Simulation summary

formula; space group; method; computed band-gap energy [eV]
CS2; P4_2/mnm, tetragonal; M06-SX; 4.19